Simulation summary

compound; case; theory; result
isolated neutral Ca–Zr diatomic system; lowest electronic state found, spin-unrestricted; scalar-relativistic r²SCAN; "⟨S²⟩(R = 2 Å) 6.06; ⟨S²⟩(R = 2.2 Å) 6.23; ⟨S²⟩(R = 2.4 Å) 6.39; ⟨S²⟩(R = 2.6 Å) 6.48"
isolated neutral O–Ar diatomic system; lowest electronic state found, spin-unrestricted; scalar-relativistic r²SCAN; "⟨S²⟩(R = 0.35 Å) 2.00; ⟨S²⟩(R = 0.4 Å) 0.00; ⟨S²⟩(R = 0.45 Å) 0.00; ⟨S²⟩(R = 0.5 Å) 0.00; ⟨S²⟩(R = 0.6 Å) 0.00; ⟨S²⟩(R = 0.7 Å) 0.00"